Computed values

RPBE run on CuAu-ordered InAlAs2 (P-4m2), (112) surface finished: ΔE_N (RPBE) = 1.50 eV
RPBE run on cubic Dy6TmS8 (Fm-3m), (100)-oriented surface finished: ΔE_N (RPBE) = 0.27 eV
RPBE run on cubic Pd7Cd4Ga6 (Im-3m), (111)-oriented surface finished: ΔE_N (RPBE) = 0.43 eV
RPBE run on MnIr7 (Fm-3m), (111) surface finished: ΔE_N (RPBE) = -0.07 eV
RPBE run on Pr4SbTe3 (I4/mmm), (100) surface finished: ΔE_N (RPBE) = 0.52 eV
RPBE run on orthorhombic Y4GeTe3 (Cmmm), (201)-oriented surface finished: ΔE_N (RPBE) = -0.34 eV
RPBE run on monoclinic Sc2Ta2C3 (C2/m), (31-1)-oriented surface finished: ΔE_N (RPBE) = -2.42 eV
RPBE run on orthorhombic Ti8CN3 (Cmmm), (010)-oriented surface finished: ΔE_N (RPBE) = -2.07 eV
RPBE run on FeCo6Ga5 (Cmmm), (010) surface finished: ΔE_N (RPBE) = 0.68 eV
RPBE run on L21 Ni2HfGa, (110)-oriented surface finished: ΔE_N (RPBE) = -1.57 eV
RPBE run on orthorhombic La2AuZn3 (Fmmm) finished: ΔE_N (RPBE) = -1.17 eV
RPBE run on Ca2LaGa4 (Immm), (001) surface finished: ΔE_N (RPBE) = -0.09 eV
RPBE run on tetragonal MgPt5P (P4/mmm), (001)-oriented surface finished: ΔE_N (RPBE) = 1.17 eV
RPBE run on tetragonal Er5NiS4 (I4/m), (001)-oriented surface finished: ΔE_N (RPBE) = -1.13 eV
RPBE run on orthorhombic La2Ir5B4 (Fmmm), (010)-oriented surface finished: ΔE_N (RPBE) = -1.47 eV
RPBE run on ZrInAl (I41/amd), (001) surface finished: ΔE_N (RPBE) = -0.46 eV
RPBE run on hexagonal Sc2Co12P7 (P-6), (12-31)-oriented surface finished: ΔE_N (RPBE) = -0.46 eV
RPBE run on hexagonal Zr3SnN2 (P63/mmc), (10-10)-oriented surface finished: ΔE_N (RPBE) = -0.61 eV
RPBE run on LiNi4As2 (P42/mnm), (211) surface finished: ΔE_N (RPBE) = 0.45 eV
RPBE run on hexagonal Zr5InPb3 (P63/mcm) (remark: −2.53 eV on another face) finished: ΔE_N (RPBE) = -2.25 eV
RPBE run on tetragonal Hf4NbN4 (I4/m), (001)-oriented surface finished: ΔE_N (RPBE) = -2.79 eV
RPBE run on hexagonal Co3Si (P63/mmc), (0001)-oriented surface, slab: large finished: ΔE_N (RPBE) = -0.07 eV, ΔE_O (RPBE) = 0.01 eV, RPBE adsorption energy of N relative to that of O = -0.077 eV
RPBE run on antiperovskite La3AlN (Pm-3m), (100)-oriented surface finished: ΔE_N (RPBE) = -1.78 eV
RPBE run on Sr3InO (Pm-3m), (100) surface finished: ΔE_N (RPBE) = -0.45 eV
RPBE run on tetragonal Th4SbTe3 (P4/mmm), (104)-oriented surface finished: ΔE_N (RPBE) = -2.11 eV
RPBE run on GdMgIn (P-62m), (11-21) surface finished: ΔE_N (RPBE) = -1.55 eV
RPBE run on La5Ge3 (P63/mcm), (0001) surface finished: ΔE_N (RPBE) = -2.43 eV
RPBE run on orthorhombic Sr4Zn3Ga (Pmm2), (001)-oriented surface (remark: relaxed again to a c axis 8% longer than its try's) finished: ΔE_N (RPBE) = -0.47 eV
RPBE run on hexagonal potassium bismuthide (P63/mmc), (10-10)-oriented surface (remark: relaxed again to a volume 14% larger than its try's) finished: ΔE_N (RPBE) = 2.66 eV
RPBE run on orthorhombic Rb2MnAs2 (Ibam), (010)-oriented surface (remark: relaxed again to a volume 9% larger than its try's) finished: ΔE_N (RPBE) = 0.89 eV
RPBE run on hexagonal Zr2GeTe (P63/mmc), (10-10)-oriented surface finished: ΔE_N (RPBE) = -0.54 eV
RPBE run on orthorhombic Sc5Sb4Se (Immm) finished: ΔE_N (RPBE) = 0.32 eV